{"formula": "Au15Pd2Sr2", "sg": "R-3m, no. 166", "xc": "r2SCAN", "nearest neighbours (Au–Au) [Å]": 2.75, "nearest neighbours (Pd–Pd) [Å]": 2.75, "nearest neighbours (Sr–Pd) [Å]": 3.30}
{"formula": "Mn2PdS4", "sg": "C2/m, no. 12", "xc": "r2SCAN", "nearest neighbours (Mn–S) [Å]": 2.40, "nearest neighbours (Pd–S) [Å]": 2.42}
{"formula": "CaMg2Cu9", "sg": "P63/mmc", "xc": "r2SCAN", "nearest neighbours (Cu–Cu) [Å]": 2.44, "nearest neighbours (Mg–Cu) [Å]": 2.86, "nearest neighbours (Ca–Cu) [Å]": 2.88}
{"formula": "ZnSc6S4", "sg": "Cmcm", "xc": "r2SCAN", "nearest neighbours (Sc–S) [Å]": 2.52, "nearest neighbours (Zn–Sc) [Å]": 2.79}
{"formula": "ordered Hf0.5Ti0.5As0.5P0.5", "sg": "P-6m2, no. 187", "xc": "r2SCAN", "nearest neighbours (Ti–P) [Å]": 2.46, "nearest neighbours (Hf–P) [Å]": 2.55, "nearest neighbours (Ti–As) [Å]": 2.66, "nearest neighbours (Hf–As) [Å]": 2.73}
{"formula": "Fe2P2U", "sg": "I4/mmm, no. 139", "xc": "r2SCAN", "nearest neighbours (Fe–P) [Å]": 2.26, "nearest neighbours (U–Fe) [Å]": 3.02}
{"formula": "AcMn2O6", "sg": "P-31m, no. 162", "xc": "r²SCAN+U", "nearest neighbours (Mn–O) [Å]": 1.88, "nearest neighbours (Ac–O) [Å]": 2.50}
{"formula": "HfGa", "sg": "Cmcm", "xc": "r2SCAN", "nearest neighbours (Ga–Ga) [Å]": 2.50, "nearest neighbours (Hf–Ga) [Å]": 2.77}
{"formula": "B2CSc", "sg": "Pbam, no. 55", "xc": "r2SCAN", "nearest neighbours (B–C) [Å]": 1.57, "nearest neighbours (Sc–C) [Å]": 2.43}
{"formula": "InSb2Te4", "sg": "Cmcm, no. 63", "xc": "r²SCAN+rVV10", "nearest neighbours (In–Te) [Å]": 2.95, "nearest neighbours (Sb–Te) [Å]": 3.02}
{"formula": "Ag6La2Sr", "sg": "P6/mmm, no. 191", "xc": "r2SCAN", "nearest neighbours (Ag–Ag) [Å]": 2.75, "nearest neighbours (La–Ag) [Å]": 3.36, "nearest neighbours (Sr–Ag) [Å]": 3.37}
{"formula": "BaRu2BP", "sg": "I4mm", "xc": "r2SCAN", "nearest neighbours (Ru–B) [Å]": 2.12, "nearest neighbours (Ru–P) [Å]": 2.28, "nearest neighbours (Ba–P) [Å]": 3.44}
{"formula": "Y4InTe2", "sg": "Cmcm", "xc": "r²SCAN+rVV10", "nearest neighbours (Y–Te) [Å]": 2.98, "nearest neighbours (Y–In) [Å]": 3.09}
{"formula": "Ca2CeMoO6", "sg": "P21/c, no. 14", "xc": "r²SCAN+U", "nearest neighbours (Mo–O) [Å]": 2.02, "nearest neighbours (Ce–O) [Å]": 2.18, "nearest neighbours (Ca–O) [Å]": 2.34}
{"formula": "BrGdI", "sg": "Pm, no. 6", "xc": "r²SCAN+rVV10", "nearest neighbours (Gd–Br) [Å]": 2.94, "nearest neighbours (Gd–I) [Å]": 3.11}
{"formula": "CaSbSe2F", "sg": "P4/nmm", "xc": "r²SCAN+rVV10", "nearest neighbours (Ca–F) [Å]": 2.37, "nearest neighbours (Sb–Se) [Å]": 2.53}